Calculated properties

| Crystal | Functional | E_bind(CO₂) [kJ mol⁻¹] | ρ_calc [g/cm³] | Pore limiting diameter [Å] |
|---|---|---|---|---|
| K-[Al]-CHA zeolite with 0 Ge | r²SCAN-D4 | 42.9 | 1.59 | 3.3 |